PBE0 gives orthorhombic ordered Cd0.5Hg0.5Sn0.5Si0.5P2 [#40] (remark: doubtful: it includes the strain energy of another functional's geometry) an alloy formation enthalpy from the Ama2 parent compounds Hg2SnSiP4 and Cd2SnSiP4 of -2.368 meV/atom.